Computed values

crystal & space group & theory & remark & result \\
\hline
ErCo(CN)₆·4H₂O & Cmcm & r²SCAN+rVV10 & 4f levels left out & E_hull 203 meV per atom; mass per unit volume 2.53 g/cm3 \\
cesium cerium yttrium sulfide Cs₃Ce₂YS₆ & C2/m & HSE06 & - & computed min. direct gap 2.81 eV \\